Simulation summary

Crystal  Symmetry  System  Method  Remark  Near-Fermi-level density of states (DOS, window half-width ≈ 0.2 eV) [states/eV per atom]
CoPt2Si6  I4/mmm  lattice parameters set to CoNi2Si6 values  GGA-PBE  -  0.127
Au2CuInSn4  P2/m  under uniaxial strain of +2.25% in the [100] direction  WC  -  0.433
AuGaAlP3  P3m1  -  GGA-PBEsol  -  0.324
Zr3O  P6_322  (10-10) in-plane biaxial strain of +0.5%  GGA-PBE  doubtful: the average over energy may be far from the value at the Fermi level itself, and can even change the other way  0.704